Task: estimate the HSE result for Pb3GeSe4 (Pm, monoclinic) (ordered, space group P1) (remark: doubtful: it includes the strain energy of another functional's geometry).
Answer: relative energy E_rel (reference: Pm ordering) -0.055 meV/atom